DFT results

MoSeTe [P$\bar{3}$m1], atomically thin sheet, N = 2 layers by rev-vdW-DF2 -> mean nearest-neighbour (NN) spacing 2.609 Å, height difference Δz between the highest and lowest atoms 10.45 Å, average spacing between neighboring layers 7.033 Å
Pb$_3$S$_2$Se(010) slab [Immm], 6.0 Å thin film by GGA-PBEsol -> mean nearest-neighbour (NN) spacing 2.709 Å, film thickness measured between the outermost atomic centers 3.026 Å, minimum distance between any two atoms 2.667 Å
CdPbSeTe [P3m1], (11-20) surface, 6.9 Å film by GGA-PBEsol -> mean nearest-neighbour (NN) spacing 2.703 Å, film thickness measured between the outermost atomic centers 4.867 Å, minimum distance between any two atoms 2.582 Å
NaLaTe$_2$(10$\bar{1}$0) slab [R$\bar{3}$m], 4.0 Å thin film by r²SCAN -> mean nearest-neighbour (NN) spacing 3.022 Å, film thickness measured between the outermost atomic centers 3.930 Å, minimum distance between any two atoms 2.903 Å
ferroelectric LiNbO3 [R3c], (11-20) surface, 7.8 Å film by GGA-PBE -> mean nearest-neighbour (NN) spacing 1.877 Å, film thickness measured between the outermost atomic centers 8.144 Å, minimum distance between any two atoms 1.765 Å
HfTiO$_4$ (hafnium titanate) [C2/m], (001) surface plane, 6.5 Å thin film by GGA-PBE -> mean nearest-neighbour (NN) spacing 1.882 Å, film thickness measured between the outermost atomic centers 6.544 Å, minimum distance between any two atoms 1.616 Å
Pb$_2$SnSe$_2$Te(010) slab [Imm2], 6.2 Å thin film by GGA-PBEsol -> mean nearest-neighbour (NN) spacing 2.827 Å, film thickness measured between the outermost atomic centers 3.589 Å, minimum distance between any two atoms 2.699 Å
Al$_2$SeS [R3m], atomically thin sheet, 1 monolayer by PBE+D3(BJ) -> mean nearest-neighbour (NN) spacing 2.384 Å, height difference Δz between the highest and lowest atoms 4.818 Å, length of lattice vector a 3.639 Å
lautite (CuAsS) [Pnma], (001) surface, 10.7 Å film by GGA-PBEsol -> mean nearest-neighbour (NN) spacing 2.214 Å, film thickness measured between the outermost atomic centers 9.742 Å, minimum distance between any two atoms 2.124 Å
NbVN2 [P3m1], (11-20) surface, 9.3 Å film by GGA-PBE -> mean nearest-neighbour (NN) spacing 1.899 Å, film thickness measured between the outermost atomic centers 7.932 Å, minimum distance between any two atoms 1.829 Å
LiRh$_2$As(110) slab [Fm$\bar{3}$m], 4.1 Å thin film by r²SCAN -> mean nearest-neighbour (NN) spacing 2.525 Å, film thickness measured between the outermost atomic centers 3.396 Å, minimum distance between any two atoms 2.455 Å
KCdCl$_3$ (potassium cadmium trichloride) [Pnma], (010) surface plane, 6.1 Å thin film by GGA-PBE -> mean nearest-neighbour (NN) spacing 2.625 Å, film thickness measured between the outermost atomic centers 6.729 Å, minimum distance between any two atoms 2.409 Å
CoPt [R-3m], (11-20) surface, 8.0 Å film by DFT-LDA -> mean nearest-neighbour (NN) spacing 2.479 Å, film thickness measured between the outermost atomic centers 6.579 Å, minimum distance between any two atoms 2.388 Å
4H hexagonal silver(0001) slab, 7.2 Å thin film by GGA-PBE -> mean nearest-neighbour (NN) spacing 2.922 Å, film thickness measured between the outermost atomic centers 4.787 Å, minimum distance between any two atoms 2.922 Å
Pt$_2$CdSn(11$\bar{2}$0) slab [P$\bar{6}$m2], 4.1 Å thin film by GGA-PBE -> mean nearest-neighbour (NN) spacing 2.678 Å, film thickness measured between the outermost atomic centers 1.969 Å, minimum distance between any two atoms 2.667 Å
MoGeSi [I4mm], (110) surface, 11.5 Å film by GGA-PBEsol -> mean nearest-neighbour (NN) spacing 2.566 Å, film thickness measured between the outermost atomic centers 9.388 Å, minimum distance between any two atoms 2.496 Å
Pt$_2$Si$_3$(0001) slab [P6$_3$/mmc], 6.0 Å thin film by GGA-PBEsol -> mean nearest-neighbour (NN) spacing 2.401 Å, film thickness measured between the outermost atomic centers 3.993 Å, minimum distance between any two atoms 2.344 Å
NiSi (nickel monosilicide) [Pmmn], (010) surface plane, 6.5 Å thin film by GGA-PBEsol -> mean nearest-neighbour (NN) spacing 2.298 Å, film thickness measured between the outermost atomic centers 4.842 Å, minimum distance between any two atoms 2.264 Å
Li4NF [I41/a], (001) surface, 7.4 Å film by GGA-PBEsol -> mean nearest-neighbour (NN) spacing 1.894 Å, film thickness measured between the outermost atomic centers 6.556 Å, minimum distance between any two atoms 1.866 Å
CaCd3 [Pm-3m], (111) surface, 5.3 Å film by GGA-PBEsol -> mean nearest-neighbour (NN) spacing 3.167 Å, film thickness measured between the outermost atomic centers 2.795 Å, minimum distance between any two atoms 3.148 Å
GaAs (gallium arsenide), (110) surface slab, ~10 Å thick, outermost As replaced by Sb by GGA-PBE -> mean nearest-neighbour (NN) spacing 2.496 Å, height difference Δz between the highest and lowest atoms 9.089 Å, d$_{NN}$ between a substituted site and the rest of the film 2.601 Å
PdCu$_5$(100) slab [C2/m], 12.7 Å thin film by GGA-PBE -> mean nearest-neighbour (NN) spacing 2.561 Å, film thickness measured between the outermost atomic centers 10.67 Å, minimum distance between any two atoms 2.524 Å
ScN (scandium nitride), (110) surface slab, ~10 Å thick, outermost Sc replaced by Ta by GGA-PBEsol -> mean nearest-neighbour (NN) spacing 2.137 Å, height difference Δz between the highest and lowest atoms 7.748 Å, d$_{NN}$ between a substituted site and the rest of the film 2.062 Å
Sc$_4$AlN$_5$(010) slab [Immm], 8.9 Å thin film by r²SCAN -> mean nearest-neighbour (NN) spacing 2.145 Å, film thickness measured between the outermost atomic centers 6.675 Å, minimum distance between any two atoms 2.053 Å
marcasite-type ruthenium diantimonide(010) slab, 6.7 Å thin film by r²SCAN -> mean nearest-neighbour (NN) spacing 2.573 Å, film thickness measured between the outermost atomic centers 5.336 Å, minimum distance between any two atoms 2.537 Å
NiNb$_2$S$_5$ [Cmcm], atomically thin sheet, 1 monolayer by PBE+D3(BJ) -> mean nearest-neighbour (NN) spacing 2.338 Å, height difference Δz between the highest and lowest atoms 4.067 Å, length of lattice vector a 3.358 Å, cell parameter along the b axis 15.03 Å
Hf$_3$S$_4$Se$_2$ [C2/m], atomically thin sheet, N = 2 layers by PBE+D3(BJ) -> mean nearest-neighbour (NN) spacing 2.557 Å, height difference Δz between the highest and lowest atoms 9.238 Å, average spacing between neighboring layers 5.946 Å
LiGaTe$_2$ (lithium gallium telluride), (11$\bar{2}$0) surface slab, ~11 Å thick, indexed on the ordered crystal's axes, outermost Te replaced by Se by GGA-PBE -> mean nearest-neighbour (NN) spacing 2.534 Å, height difference Δz between the highest and lowest atoms 9.428 Å, d$_{NN}$ between a substituted site and the rest of the film 2.299 Å
MnFe, (101) surface slab, slab thickness ca. 8 Å, Miller indices {111} in the underlying cubic lattice, Pd substitution at the outermost Mn positions by GGA-PBEsol (remark: doubtful: the cells may be in different spin or electronic states, so their differences needn't come from the stated change) -> mean nearest-neighbour (NN) spacing 2.371 Å, height difference Δz between the highest and lowest atoms 6.559 Å, d$_{NN}$ between a substituted site and the rest of the film 2.453 Å
Ga$_3$Al$_2$As$_5$(11$\bar{2}$0) slab [R3m], 6.1 Å thin film by GGA-PBE -> mean nearest-neighbour (NN) spacing 2.477 Å, film thickness measured between the outermost atomic centers 4.565 Å, minimum distance between any two atoms 2.456 Å
Hg$_2$Sb$_2$Se$_5$S, atomically thin sheet by GGA-PBEsol -> mean nearest-neighbour (NN) spacing 2.494 Å, height difference Δz between the highest and lowest atoms 5.217 Å, length of lattice vector a 6.610 Å, cell parameter along the b axis 6.687 Å, average S nearest-neighbor distance 2.374 Å, average Se nearest-neighbor distance 2.515 Å
GaAl$_4$As$_3$Sb$_2$(11$\bar{2}$0) slab [R3m], 6.2 Å thin film by r²SCAN -> mean nearest-neighbour (NN) spacing 2.488 Å, film thickness measured between the outermost atomic centers 4.942 Å, minimum distance between any two atoms 2.420 Å